First-principles data

Formula; Symmetry; Case; Theory; Remark; Atomic p spin population ρ_p (PAW sphere) [electrons]
sinoite (disilicon dinitride oxide); -; defect pair of a N vacancy defect and a Si vacancy defect, charge +1, spin 1, about C1 symmetry, nucleus: N with 2 Si at 1.72 Å, with the most spin; HSE; -; 0.540
sapphire (alumina); -; defect pair of an Al vacancy defect and interstitial H, charge 0, spin 1, about C1 symmetry, nucleus: O with 3 Al at 1.80 to 1.88 Å, 2.8 Å from the atom with the most spin; HSE; the ground state is unsure; 0.045
alpha-quartz SiO2; P3221; F on O's site next to interstitial H, charge -1, spin 1/2, about C1 symmetry, nucleus: O with 2 Si at 1.59 to 1.68 Å, 3.62 Å from the atom with the most spin; HSE; this charge is never the stable one; 0.012
beta-silicon nitride; P6_3/m, no. 176; defect pair of a Ge dopant on a Si site and a N vacancy defect, charge 0, spin 1/2, on the N site with 3 Si at a mean 1.73 Å, about Cs symmetry, nucleus: N with 3 Si at 1.73 to 1.75 Å, 3.69 Å from the atom with the most spin, mean of 2 alike; HSE; -; 0.009
B4 zinc oxide; -; interstitial N, charge +2, spin 1/2, about Cs symmetry, nucleus: O with 1 N at 1.36 Å and 1 Zn at 2.04 Å, 1.36 Å from the atom with the most spin; HSE; this charge is never the stable one; 0.099
bixbyite In2O3; Ia-3; Ge on In's site next to interstitial F, charge +1, spin 1/2, on the In site with 6 O at a mean 2.18 Å, about C1 symmetry, nucleus: O with 1 Ge at 2.00 Å and 3 In at 2.21 to 2.28 Å, 2.38 Å from the atom with the most spin; HSE; a lower, rearranged state exists; 0.119
InGaZnO4 (IGZO); P2/m, no. 10; defect pair of a Sn dopant on an In site and Zn on the Ga site, Ga and Zn ordered in rows, charge +1, spin 1/2, on the In site with 6 O at a mean 2.19 Å, about Cs symmetry, nucleus: O with 3 Zn at 1.97 to 1.98 Å and 1 Ga at 2.00 Å, 2.61 Å from the atom with the most spin; HSE; -; 0.074
monoclinic hafnium oxide; -; Au dopant on a Hf site, charge +2, spin 1/2, about C1 symmetry, nucleus: O with 3 Hf at 2.06 to 2.11 Å, 2.59 Å from the atom with the most spin; HSE; -; 0.085
HfZrO4; Pc; C on O's site next to a vacancy of O, polar orthorhombic phase, Hf and Zr in alternate (001) planes, charge +3, spin 1/2, on the O site with 1 Hf and 2 Zr at a mean 2.11 Å and the O site with 2 Hf and 1 Zr at a mean 2.11 Å, about C1 symmetry, nucleus: O with 2 Hf at 2.11 to 2.26 Å and 2 Zr at 2.15 to 2.29 Å, 2.64 Å from the atom with the most spin; HSE; -; 0.014
wurtzite gallium nitride; P6_3mc, no. 186; N on the Ga site, charge +3, spin 1/2, about Cs symmetry, nucleus: N with 4 Ga at 1.93 to 1.96 Å, 2.98 Å from the atom with the most spin, mean of 2 alike; HSE; -; 0.030
rutile (titanium dioxide); -; defect pair of interstitial H and interstitial H, charge +1, spin 1/2, about C1 symmetry, nucleus: O with 3 Ti at 1.89 to 2.04 Å and 1 H at 2.01 Å, 2.04 Å from the atom with the most spin; HSE; this charge is never the stable one; -0.008
wurtzite AlN; P63mc; vacancy of Al, charge 0, spin 3/2, about C3v symmetry, nucleus: N with 3 Al at 1.86 to 1.88 Å, with the most spin, mean of 3 alike; HSE; -; 0.454